Task: estimate the r²SCAN ΔSCF on r²SCAN+rVV10 geometries result for an F atom (in F4Mo; bonded to Mo) of reacted MoF6 (split into F4Mo (on Al and N) and 2 × F (on Al)) on AlN(10-10) (clean surface) (areal coverage of 1.08 per square nanometer) (remark: not checked against measurements; other products may be lower).
Answer: initial-state term of ΔEB(F 1s) relative to F attached to Mo in MoF6 gas -1.34 eV